Relaxed structures from a DFT study of N on O's site near the interface of amorphous HfO2 on amorphous In3GaZn2O8

They can include metastable forms and reference structures, such as a clean host or a free molecule. Learned potentials proposed many of the starting structures, and made any amorphous part.

A periodic cell (Ga20Hf80In60NO319Zn40, net moment 1 μB), relaxed in HSE06:
520
Lattice="11 11 0 -11 11 0 0 0 26.6804" pbc="T T T"
O 4.344 5.779 0.326
In 1.723 9.242 0.264
O 4.342 16.785 0.323
In 1.717 20.246 0.267
O -5.952 11.033 0.527
O 5.048 11.029 0.53
O -7.521 8.291 0.714
O 3.481 8.287 0.718
Ga 0.836 4.075 0.753
Ga 0.836 15.08 0.754
O -0.488 5.393 0.916
O -0.488 16.398 0.918
In -1.356 1.823 0.957
In -1.354 12.828 0.955
O 0.412 7.785 1.114
Zn -5.925 12.895 1.093
Zn 5.07 12.886 1.109
O 0.405 18.792 1.119
O -3.967 5.315 1.426
Zn -4.092 7.406 1.422
Zn 6.905 7.398 1.423
O -3.966 16.311 1.43
O -3.558 9.667 1.46
O 7.431 9.677 1.471
O -2.137 7.356 1.565
O -2.143 18.36 1.567
In -1.384 9.399 1.79
In -1.386 20.401 1.797
O 0.602 2.588 1.911
O 0.701 10.215 1.895
In -9.089 11.948 1.924
In 1.906 11.943 1.931
O 0.607 13.592 1.913
O 0.703 21.221 1.901
O 1.943 5.065 1.966
In -6.151 9.525 1.956
In 4.853 9.522 1.96
O 1.942 16.072 1.966
In 3.662 6.527 2.105
In 3.663 17.532 2.103
In -2.103 5.275 2.349
Zn -3.779 11.421 2.27
Zn 7.218 11.415 2.31
Ga 0.735 6.459 2.397
O -7.437 13.169 2.408
O 3.563 13.154 2.435
Zn 5.94 15.136 2.437
In -2.099 16.277 2.354
Ga 0.735 17.468 2.403
O -1.761 11.415 2.479
O 9.237 11.415 2.486
O -4.555 13.293 2.51
O 6.448 13.29 2.515
Zn -5.058 15.14 2.452
O -1.827 3.215 2.774
O -5.62 7.633 2.754
O 5.379 7.63 2.757
O -1.823 14.214 2.769
O -7.884 10.422 2.922
O 3.111 10.411 2.923
Zn 3.026 3.817 3.278
O 2.117 7.362 3.263
Zn 3.027 14.824 3.268
O 2.121 18.373 3.258
O 4.605 5.043 3.446
O 4.608 16.042 3.437
O -5.218 10.713 3.526
O 5.763 10.709 3.551
O -0.503 5.972 3.653
In 1.526 9.254 3.693
O -0.507 16.988 3.656
In 1.532 20.264 3.698
Zn -6.764 11.869 3.819
O -0.747 9.1 3.881
Zn 4.204 11.847 3.851
O -0.749 20.11 3.888
In -0.003 3.369 4.003
Zn -3.23 13.439 3.966
Zn 7.764 13.449 3.977
In 0.005 14.348 4.003
O -3.104 5.627 4.24
O -3.105 16.636 4.24
O 0.645 1.302 4.322
O 0.654 12.28 4.312
In -1.066 11.118 4.521
In 9.929 11.128 4.531
In -5.242 6.586 4.659
In 5.757 6.59 4.663
In -1.771 7.388 4.665
In -1.776 18.399 4.671
O 1.846 3.997 4.76
O 1.849 14.994 4.753
O -3.725 8.1 4.851
O 7.265 8.107 4.868
O -2.996 11.682 4.941
O 7.992 11.685 4.946
In -4.369 9.939 5.303
In 6.617 9.944 5.327
O 3.455 12.312 5.511
O -7.511 12.369 5.463
O -1.198 3.688 5.646
O -1.2 14.678 5.637
O 3.817 6.913 5.673
O -9.171 9.276 5.747
O 1.827 9.297 5.743
O -3.935 14.099 5.677
O 7.065 14.102 5.692
O 3.819 17.897 5.668
Ga -2.912 15.657 5.849
Ga -2.913 4.661 5.857
In 2.592 5.267 6.218
In -9.479 12.153 6.246
In 2.592 16.256 6.22
O -6.271 9.695 6.259
O 4.723 9.709 6.325
In 1.514 12.099 6.258
O -4.688 16.517 6.347
O -4.685 5.525 6.35
Ga -7.658 8.457 6.516
Ga 3.333 8.472 6.517
O -0.368 11.012 6.53
O 10.618 11.032 6.534
O -1.114 7.906 6.55
O -1.114 18.908 6.554
Ga -6.743 11.403 6.853
Ga 4.245 11.405 6.919
In -3.386 12.423 6.949
Zn -5.502 14.592 6.86
Zn 5.504 14.6 6.88
Zn 0.298 9.154 6.979
In 7.616 12.427 6.961
Zn 0.292 20.173 6.971
O -3.584 10.359 7.198
O 7.418 10.363 7.21
O -5.444 12.57 7.383
O 5.554 12.575 7.4
O 3.831 4.266 7.486
O -2.196 5.299 7.463
O 1.012 5.506 7.484
O 3.829 15.262 7.496
O -2.196 16.293 7.455
O 1.007 16.487 7.48
In -0.437 3.971 7.672
In -0.437 14.951 7.664
N -8.324 11.148 7.838
O 0.854 2.265 7.947
Ga -1.861 7.032 7.943
O 2.723 11.272 7.915
O 0.838 13.229 7.92
Ga -1.854 18.023 7.943
O -1.922 2.304 8.071
O -1.93 13.297 8.066
Zn -4.65 6.055 8.172
O 2.808 8.103 8.249
Zn -4.642 17.044 8.168
O 2.808 19.078 8.244
In -0.709 11.566 8.57
In 10.291 11.561 8.573
O -3.472 7.547 8.74
O 7.533 7.54 8.74
O -4.679 15.076 8.807
O 6.325 15.088 8.811
O 0.464 9.75 8.867
O 0.419 20.726 8.872
Zn 1.466 6.711 8.98
Zn 1.463 17.702 8.968
In -3.973 9.648 9.087
In 7.016 9.642 9.088
O -0.598 7.009 9.287
O -0.596 17.996 9.296
Zn -5.601 12.313 9.391
Zn 5.415 12.322 9.417
Zn 2.121 12.921 9.36
In 4.295 4.453 9.532
In 2.603 9.776 9.529
Zn -8.98 13.008 9.464
In 4.294 15.463 9.543
In -8.434 9.754 9.55
O -5.948 10.386 9.593
O 5.014 10.389 9.576
In -2.987 3.36 9.749
O -1.977 10.037 9.733
O -3.728 12.274 9.729
O 7.281 12.275 9.726
In -2.991 14.351 9.747
O -0.974 4.227 9.801
O -5.746 6.418 9.831
O 5.255 6.409 9.822
O 9.004 10.043 9.754
O -0.978 15.218 9.79
O -7.057 13.438 9.87
O 3.974 13.453 9.888
O 2.65 5.635 10.25
O 2.646 16.645 10.249
Ga -0.508 8.789 10.26
Ga -0.531 19.782 10.265
O -0.586 1.202 10.522
O -0.59 12.185 10.521
O 1.318 8.016 10.713
O 2.306 11.436 10.742
O -8.712 11.456 10.741
O 1.326 19.037 10.714
Ga -1.209 5.897 10.78
Ga -1.213 16.885 10.778
In -4.012 7.04 10.989
In 6.988 7.035 10.983
In 3.762 7.171 11.123
In 3.756 18.177 11.132
O 1.619 2.963 11.215
O -3.002 5.261 11.169
O 6.625 9.049 11.159
O -4.344 9.054 11.18
In -2.5 11.579 11.246
In 8.502 11.583 11.25
O 1.637 13.952 11.185
O -3.004 16.255 11.165
O -1.842 7.652 11.322
O -1.849 18.649 11.324
O -7.429 9.149 11.528
O 3.562 9.136 11.532
Ga -5.828 10.118 11.536
Ga 5.152 10.119 11.539
In -0.421 3.028 11.612
In -0.401 14.015 11.581
O -2.507 2.701 11.779
Zn 0.745 11.373 11.845
O -2.493 13.698 11.773
Zn -10.266 11.374 11.858
In -7.432 12.902 11.927
In 3.552 12.911 11.923
O 4.03 4.046 12.112
In 2.024 4.782 12.118
O -0.208 9.675 12.081
O 4.03 15.057 12.114
In 2.02 15.771 12.106
O -0.217 20.675 12.086
O -0.137 5.226 12.173
O -5.576 11.877 12.227
O 5.414 11.874 12.221
O -0.137 16.221 12.167
O -5.614 6.742 12.546
O 5.389 6.734 12.54
In 1.309 8.313 12.786
In 1.302 19.311 12.79
Zn -2.971 4.213 12.911
Zn -2.962 15.2 12.908
O -2.941 10.701 13.028
O 8.042 10.692 13.022
In -1.896 8.792 13.074
In -1.901 19.791 13.079
O -0.185 1.51 13.167
O 2.588 6.588 13.171
O -0.174 12.508 13.158
O 2.583 17.587 13.167
Ga 4.963 5.083 13.271
Ga 4.956 16.092 13.276
O -8.386 12.005 13.564
O 2.616 12.005 13.566
O -5.799 9.854 13.674
O 5.196 9.851 13.67
O -4.617 15.089 13.801
O 6.378 15.097 13.804
O -0.315 7.487 13.86
O -0.32 18.483 13.859
O 1.223 3.93 13.957
Zn -5.136 8.045 13.977
Zn 5.858 8.04 13.973
O 1.226 14.929 13.953
O -3.277 7.736 14.098
O 7.717 7.734 14.098
Hf -4.64 11.414 14.214
Hf 6.355 11.412 14.21
Zn -7.628 10.366 14.332
Zn 3.368 10.366 14.333
O -1.81 4.592 14.418
Hf -0.037 5.58 14.376
O -1.813 15.595 14.419
Hf -0.036 16.574 14.372
O 2.228 8.766 14.649
O 2.228 19.768 14.647
Hf 1.192 2.03 14.69
Zn -1.213 11.733 14.697
Zn 9.789 11.735 14.716
Hf 1.189 13.029 14.686
O 4.312 5.299 15.007
O 4.309 16.302 15.014
O -5.79 12.925 15.1
O 5.211 12.927 15.1
Hf 3.128 6.998 15.345
Hf 3.127 18 15.345
O -10.504 10.956 15.397
O 0.492 10.955 15.396
O -2.925 11.454 15.393
O 8.072 11.455 15.389
Zn -2.715 6.723 15.576
Zn -2.715 17.719 15.573
O -0.555 2.444 15.67
O -6.112 7.979 15.673
O 4.889 7.975 15.672
O -0.559 13.444 15.663
O 1.479 5.916 15.82
Hf -5.18 14.899 15.776
Hf 5.818 14.9 15.777
O 1.478 16.916 15.817
O -5.134 10.768 16.189
O 5.862 10.766 16.184
O -8.536 13.38 16.233
O 2.462 13.377 16.233
O -0.998 5.954 16.254
O -7.878 10.719 16.29
O 3.12 10.718 16.29
O -0.996 16.952 16.253
Hf -1.746 3.868 16.439
O -4.049 5.453 16.39
O -3.517 13.811 16.391
O 7.482 13.812 16.391
Hf -1.745 14.867 16.439
O -4.05 16.452 16.389
Hf -9.626 9.742 16.681
Hf 1.371 9.742 16.679
Hf 4.341 12.213 16.848
Hf -6.657 12.213 16.85
O -3.36 7.943 17.068
O 7.642 7.942 17.066
Hf -5.19 8.937 17.201
Hf 5.811 8.936 17.199
O 2.482 7.832 17.262
Hf -3.215 11.923 17.319
Hf 7.783 11.924 17.318
O -6.336 14.395 17.345
O 4.66 14.396 17.346
O 2.48 18.833 17.259
O -0.205 8.296 17.385
O -0.204 19.296 17.384
O 0.14 4.122 17.6
Hf 0.646 6.423 17.644
O 0.141 15.12 17.598
Hf 0.644 17.421 17.641
O -1.53 10.695 17.674
O 9.47 10.695 17.671
Hf 2.019 3.323 17.912
Hf 2.021 14.322 17.911
O -1.754 2.089 18.245
O -2.363 4.665 18.22
O -1.751 13.09 18.245
O -2.363 15.664 18.22
Hf -1.959 8.818 18.347
O -5.055 12.276 18.328
O 5.945 12.275 18.325
Hf -1.958 19.818 18.345
Hf -3.918 6.028 18.353
O -5.689 7.397 18.435
O 5.311 7.397 18.433
Hf -3.917 17.028 18.353
O -6.503 9.902 18.528
O 4.498 9.9 18.527
O -3.779 10.03 18.524
O 7.221 10.03 18.522
O -9.71 10.682 18.476
O 1.289 10.682 18.476
O 2.184 5.191 18.71
O -7.636 12.895 18.681
O 3.365 12.893 18.681
O 2.184 16.192 18.709
O 0.899 2.145 19.126
O 0.901 13.145 19.127
Hf -0.513 0.578 19.23
Hf -0.512 11.578 19.23
O -5.018 15.816 19.332
O 5.981 15.814 19.33
Hf -0.945 3.689 19.435
Hf -7.371 8.157 19.402
Hf 3.627 8.156 19.398
Hf -5.756 14.002 19.449
Hf 5.243 14 19.449
Hf -0.944 14.689 19.435
O -0.308 5.891 19.507
O -2.649 7.198 19.501
O -0.308 16.891 19.506
O -2.649 18.198 19.501
O 1.515 7.735 19.756
O 1.517 18.737 19.758
O -0.979 9.5 20.001
Hf -5.103 10.703 20.032
Hf 5.897 10.702 20.031
O -0.979 20.501 19.999
Hf -8.501 11.688 20.092
Hf 2.5 11.687 20.092
O -4.172 13.45 20.517
O 6.828 13.449 20.515
Hf 1.536 5.794 20.636
Hf 1.537 16.794 20.635
O -1.165 1.955 20.704
O -2.28 4.511 20.734
O 3.633 6.568 20.658
O -8.279 9.729 20.749
O 2.721 9.727 20.746
O -6.482 12.043 20.727
O 4.519 12.042 20.727
O -1.163 12.955 20.705
O -2.278 15.511 20.735
O 3.634 17.566 20.659
O -5.93 9.034 20.908
O 5.071 9.034 20.908
O 0.491 4.005 21.033
O -10.36 11.2 21.003
O 0.641 11.2 21.003
O 0.493 15.006 21.033
Hf -1.691 6.352 21.139
Hf -1.692 17.352 21.139
Hf 0.712 9.088 21.193
O -6.698 14.695 21.152
O 4.304 14.694 21.154
Hf 0.711 20.088 21.194
O -3.679 10.641 21.387
O 7.321 10.64 21.386
O -8.695 12.935 21.719
O 2.307 12.935 21.719
O 0.114 6.993 21.882
O 0.114 17.992 21.882
Hf -3.509 14.497 22
Hf 7.491 14.497 21.999
Hf 0.322 2.159 22.078
O -2.946 7.617 22.103
Hf 0.325 13.16 22.077
O -2.948 18.616 22.103
Hf 4.398 5.499 22.23
Hf 4.397 16.498 22.232
O -4.585 5.217 22.391
O -4.585 16.218 22.392
O 2.263 5.645 22.535
O 2.262 16.645 22.535
Hf -7.094 9.149 22.601
Hf 3.908 9.149 22.6
Hf -2.781 9.531 22.666
Hf 8.217 9.53 22.667
Hf -6.842 13.156 22.654
Hf 4.16 13.155 22.656
O 1.97 8.572 22.824
O -0.766 9.412 22.799
O 1.968 19.572 22.825
O -0.768 20.41 22.799
O -2.136 5.367 23.078
O -6.787 11.045 23.122
O 4.213 11.044 23.124
O -2.137 16.367 23.079
O -2.1 2.624 23.278
O -6.201 7.38 23.272
O 4.8 7.38 23.273
O -4.802 13.368 23.262
O 6.199 13.367 23.262
O -2.104 13.624 23.282
O 4.04 4.057 23.636
O 4.042 15.055 23.639
O 0.601 0.687 23.72
O 0.605 11.688 23.721
O 0.429 3.258 23.816
Hf -3.725 6.59 23.801
Hf 1.357 6.875 23.822
O 0.428 14.258 23.817
Hf -3.726 17.592 23.802
Hf 1.355 17.874 23.822
O 8.625 10.919 24.248
O -3.708 8.65 24.264
O 7.29 8.652 24.267
O -2.376 10.919 24.252
Hf -1.277 4.221 24.552
O -7.786 12.833 24.561
O 3.216 12.833 24.564
Hf -1.278 15.222 24.553
Hf -0.477 10.258 24.688
Hf -3.459 12.71 24.676
Hf 7.545 12.708 24.674
Hf -0.479 21.257 24.689
O -7.243 9.213 24.846
O 3.757 9.212 24.849
O -0.057 5.919 24.907
O -4.854 11.2 24.942
O 6.145 11.202 24.944
O -0.059 16.92 24.909
O -5.234 5.813 25.001
O 5.766 5.815 25.003
O 2.819 6.317 25.044
O 2.817 17.316 25.043
O 0.601 8.517 25.239
O 0.596 19.515 25.241
Hf 1.174 1.911 25.257
Hf -6.864 11.127 25.265
Hf 4.136 11.127 25.267
Hf 1.175 12.912 25.258
O -2.96 3.515 25.481
O -2.574 6.251 25.481
O -2.956 14.514 25.487
O -2.575 17.254 25.483
Hf 3.854 4.346 25.602
Hf -6.502 7.403 25.588
Hf 4.5 7.402 25.591
Hf 3.855 15.347 25.606
Hf -3.691 9.897 26.07
Hf 7.307 9.903 26.079
O -0.143 0.579 26.192
O -0.402 3.128 26.207
O -1.688 9.155 26.211
O -0.145 11.583 26.191
O -0.399 14.131 26.209
O -1.693 20.16 26.218
O 2.166 3.52 26.276
Zn -4.235 4.695 26.305
O 2.167 14.522 26.279
Zn -4.234 15.695 26.307
Hf -0.964 7.116 26.361
O -5.722 14.195 26.387
O 5.27 14.199 26.411
Hf -0.967 18.119 26.363
O -8.616 11.298 26.502
O 2.384 11.299 26.506
O -4.949 8.313 26.552
O 6.052 8.313 26.558
O -3.042 11.971 26.634
O 7.963 11.971 26.627
